Computed values

initially bare Pt(111), after adsorbing 7.5 Br per nm², 0.80 nm² cell
functional: r2SCAN+rVV10
remark: a rebuilt layer, which a real surface needn't reach; from a provisional projection; r2SCAN+rVV10's magnetism here may be an artefact
average ICOHP of the Br-Pt bonds for added Br coordinated to 2 Pt: -2.29 eV
mean BO(Br–Pt) by ICOBI, added Br bonded to 2 Pt: 0.38